Calculated properties

PBEsol gives monoclinic O6 S1 Sb2 (C2/c) ((010) in-plane biaxial strain of -2.25%) an elastic strain energy of 3.227 meV atom⁻¹ and a ⟨σ∥⟩ (tension positive) of -1.786 GPa.
SCAN predicts that orthorhombic nickel diphosphide (Pnnm) has a DOS near EF (about ±0.2 eV) of 0.195 states/eV per atom.
r²SCAN gives NaCaCO3F (P-6m2) a mean atomic volume of 13.3 Å^3/atom.
r²SCAN gives tetragonal Ir2 Mg3 Rh1 (P4/mmm) a ρ_calc of 10.51 g/cm^3, an average nearest-neighbor distance ⟨dNN⟩ of 2.675 angstrom, a length of lattice vector a of 3.086 angstrom, a unit cell dimension c of 9.301 angstrom and a mean distance d_avg of the 14 nearest atoms from the Ir site of 2.855 angstrom.